Formula; System; Method; Remark; Result
In-Zn-O in the amorphous phase (In:Zn at. ratio 1:3); "Zn atom (bonded to 4 O; 2.62 Å from the defect) at interstitial H (charge -1; as H on metal; nearest metals In at 2.0 Å, In at 2.1 Å, Zn at 2.4 Å, Zn at 2.6 Å and Zn at 2.7 Å)"; r2SCAN meta-GGA; "such values missed their lab check; a learned potential made the glass; usually not the lowest form at this charge"; "⁶⁷Zn C_Q 14.7 MHz; EFG asymmetry parameter η 0.43"
amorphous Ga-Zn oxide (Ga:Zn = 1:5); "Zn atom (bonded to 3 O and 1 H; to 3 O without the defect; 1.95 Å from the defect) at interstitial H (charge -1; as H on metal; nearest metals Zn at 1.6 Å, Zn at 1.8 Å, Zn at 1.9 Å, Zn at 3.3 Å and Zn at 3.4 Å)"; HSE06 on r²SCAN geometries; "such values missed their lab check; a learned potential made the glass; usually not the lowest form at this charge"; ⁶⁷Zn C_Q 39.1 MHz
amorphous phase of In-Ga-Zn-O with 1:1:4 cation stoichiometry; Zn atom (bonded to 4 O at 1.94 to 2.02 Å), quenched sample no. 1, free of defects; r²SCAN with semicore states; "such values missed their lab check; a learned potential made the glass"; ⁶⁷Zn C_Q 24.1 MHz
low-density amorphous structure of InGaZnO4 at 4.75 grams per cubic centimetre; Zn atom (bonded to 4 O at 1.92 to 2.05 Å), quenched sample no. 6, free of defects; HSE06 on r²SCAN geometries; "such values missed their lab check; a learned potential made the glass"; ⁶⁷Zn C_Q 21.4 MHz
amorphous In-Ga-Zn oxide (In:Ga:Zn = 1:1:2); "Zn atom (bonded to 4 O; to 5 O without the defect; 3.11 Å from the defect) at an O vacancy holding two H (charge 0; as two H on metals; the missing O was bonded to 2 In and 2 Zn; nearest metals Zn at 1.8 Å, In at 2.2 Å, In at 2.4 Å, Zn at 3.0 Å and Ga at 3.4 Å)"; r2SCAN meta-GGA; "such values missed their lab check; a learned potential made the glass"; "⁶⁷Zn C_Q -26.0 MHz; EFG asymmetry parameter η 0.67"
amorphous In-Zn oxide (In:Zn = 1:5); Zn atom (bonded to 5 O at 2.01 to 2.15 Å), defect-free, quenched sample 2; r²SCAN with semicore states; "such values missed their lab check; a learned potential made the glass"; ⁶⁷Zn C_Q 17.0 MHz
amorphous phase of In-Ga-Zn-O with 1:3:6 cation stoichiometry; Zn atom (bonded to 5 O at 2.01 to 2.16 Å) (the lower in coupling of 2 such), quenched sample no. 4, free of defects; r2SCAN meta-GGA; "such values missed their lab check; a learned potential made the glass"; "⁶⁷Zn C_Q 14.2 MHz; EFG asymmetry parameter η 0.43"
amorphous phase of In-Ga-Zn-O with 5:1:6 cation stoichiometry; Zn atom (bonded to 4 O at 1.92 to 2.00 Å), quenched sample no. 3, free of defects; HSE06 on r²SCAN geometries; "such values missed their lab check; a learned potential made the glass"; ⁶⁷Zn C_Q 11.1 MHz
amorphous phase of In-Ga-Zn-O with 2:1:1 cation stoichiometry; "Zn atom (bonded to 5 O; 3.70 Å from the defect) at an O vacancy (charge 0; the missing O was bonded to 2 Ga and 1 Zn; nearest metals Zn at 1.5 Å, Ga at 1.6 Å, Ga at 2.3 Å, Ga at 2.5 Å and Ga at 3.4 Å)"; HSE06 on r²SCAN geometries; "such values missed their lab check; a learned potential made the glass"; ⁶⁷Zn C_Q -21.0 MHz
In-Zn-O in the amorphous phase (In:Zn at. ratio 1:1); Zn atom (bonded to 4 O at 1.93 to 2.08 Å), quenched sample no. 2, free of defects; LAK on r²SCAN geometries; "such values missed their lab check; a learned potential made the glass"; ⁶⁷Zn C_Q -16.3 MHz
Ga-Zn-O in the amorphous phase (Ga:Zn at. ratio 1:1); "Zn atom (bonded to 4 O; 3.84 Å from the defect) at an O vacancy holding one H (charge -1; as H on metal; the missing O was bonded to 2 Ga and 2 Zn; nearest metals Ga at 1.5 Å, Ga at 1.6 Å, Zn at 1.9 Å, Zn at 2.4 Å and Zn at 2.9 Å)"; HSE06 on r²SCAN geometries; "such values missed their lab check; a learned potential made the glass; metals trap two of the electrons, and in HSE06 such forms are almost never as stable as charge +1"; ⁶⁷Zn C_Q -22.7 MHz
Ga-Zn-O in the amorphous phase (Ga:Zn at. ratio 1:2); "Zn atom (bonded to 4 O; 2.53 Å from the defect) at an O vacancy holding two H (charge +2; as one H on metal and a hydroxyl; the missing O was bonded to 2 Ga and 1 Zn; nearest metals Ga at 1.8 Å, Ga at 1.9 Å, Zn at 2.3 Å, Zn at 2.7 Å and Zn at 3.6 Å)"; HSE06 on r²SCAN geometries; "such values missed their lab check; a learned potential made the glass"; ⁶⁷Zn C_Q 20.2 MHz